Computed values

Na2Nb2Se3S (P3m1), neutral selenium vacancy (site 3 of 3), relative to the pure elements, supercell of 32 atoms by HSE06 (remark: doubtful: it includes the strain energy of another functional's geometry) => formation energy 4.04 eV
CuAlTiS4 (Imma), neutral Ti-on-Al antisite, 28-atom cell by mTASK => density of states within about 0.4 eV of the Fermi level 0.275 states/eV per atom
Pt2Cu (I4/mmm), (001) surface, 11.2 Å film by LDA+SOC => calculated band gap 0.00 eV
Ru6Pt (R-3m), (10-11)-oriented surface, film thickness 9.3 Å by r2SCAN => density of states within about 0.2 eV of the Fermi level 1.345 states/eV per atom
Ca3ZnO (R-3m) by r²SCAN+rVV10 => density of states within about 0.4 eV of the Fermi level 0.549 states/eV per atom
In2VO5 (Cmcm), (001)-oriented surface, film thickness 15.4 Å by HISS => calculated band gap 3.28 eV
Pb4SO7 (R3) by r2SCAN => volume 14.0 Å³/atom
Li2Ta2Se3S (P3m1) by r2SCAN => calculated widest gap near the Fermi level 0.799 eV, calculated gap between filled and empty levels 0.799 eV
La2ScGe2, (100) thin film, slab thickness of about 8 Å, surface indexed in the ordered cell by MS0 => work function 2.44 eV
CoAgCu (C2/m), (001)-oriented surface, film thickness 13.5 Å by r2SCAN => work function 4.07 eV
KCr3O8 (P-1) by r2SCAN => largest spin moment on one atom 2.382 μB
PdAg2F5 (P-1), neutral silver vacancy, relative to the pure elements, supercell of 32 atoms by mBEEF (remark: doubtful: it includes the strain energy of another functional's geometry) => formation energy 0.51 eV
CoAl6Ge2 (P-62m), (10-10)-oriented surface, film thickness 11.5 Å by HISS => work function 3.90 eV
CoNi3Cu2 (P3m1), (11-20) surface, 7.4 Å film by r2SCAN => density of states within about 0.2 eV of the Fermi level 0.741 states/eV per atom, spin polarisation near the Fermi level -57.94 %, largest spin moment on one atom 2.102 μB
SrNiSi (P2_13) by PBEsol => density of states within about 0.4 eV of the Fermi level 0.328 states/eV per atom, shear modulus (Hill average) 32.59 GPa, Young's modulus (Hill average) 85.54 GPa, elastic constant C11 111.6 GPa, elastic constant C12 58.24 GPa, elastic constant C44 37.27 GPa
Ti4SiN2 (Cmcm) by r2SCAN => lattice constant a 3.149 Å, lattice constant b 10.13 Å, lattice constant c 10.61 Å
CsPo (P6_3/mmc), (11-20)-oriented surface, film thickness 6.2 Å by PBEsol (remark: doubtful) => work function 1.93 eV
NbNiSi (Imma) by LDA => density of states within about 0.4 eV of the Fermi level 0.661 states/eV per atom
Ag2FeCuAs2O8 (P-4) by PET-OMat-S (machine-learned potential) (remark: doubtful: it relaxed to a cell whose proportions differ from the given one's by over 8%) => bulk modulus 50 GPa
AuCu5Ga2 (I4/mmm), substitutional nickel on the copper site (next to 8 Cu and 4 Ga), 1 out of 20 by r2SCAN => density of states within about 0.4 eV of the Fermi level 0.300 states/eV per atom
Ti2MoCu (Fm-3m), (110) surface, 4.3 Å film by r2SCAN => work function 4.24 eV
CaAlF6 (Fm-3m), (001) surface, 8.1 Å film by r2SCAN => mean distance to the nearest neighbour 1.846 Å, distance between the film's outermost nuclei 7.772 Å, shortest distance between two atoms 1.778 Å
TaGe (P2_13), (001)-oriented surface, film thickness 12.7 Å by MS-B86bl (remark: doubtful: it includes the strain energy of another functional's geometry) => surface energy 2.03 J/m2
AgSbS2 (P2/c), (001) surface, 10.8 Å film by mTASK => ionization potential 5.33 eV
LaRu4B4 (P4_2/n) by optB88-vdW => density of states within about 0.4 eV of the Fermi level 0.532 states/eV per atom
TiRu3Al2 (P4/mmm), (101) surface, 11.4 Å film by GAM (remark: doubtful: it includes the strain energy of another functional's geometry) => surface energy 3.08 J/m2
ZrSnS2Se2 (Pmn21), sheet, 2 layers by PBEsol => electron affinity 6.14 eV
Li2SOH2 (Pmn2_1) by PBEsol => longitudinal speed of sound in a polycrystal 5.373 km/s, transverse speed of sound in a polycrystal 2.596 km/s, elastic Debye temperature 394.2 K
scheelite-type gadolinium vanadate by r2SCAN => largest spin moment on one atom 6.751 μB
disilicon carbide (I-4m2), substitutional bismuth on the silicon site (next to 4 C), 1 out of 20 by r²SCAN+SOC => density of states within about 0.4 eV of the Fermi level 0.183 states/eV per atom
CaPt4Si2 (P4_2/mnm), neutral platinum vacancy, calculated in a cell of 28 atoms by OFR2 => density of states within about 0.4 eV of the Fermi level 0.400 states/eV per atom
Mg2Rh5GaB2 (P4/mbm), substitutional aluminum on the boron site, 1 out of 8 by r2SCAN => substitution energy 0.84 eV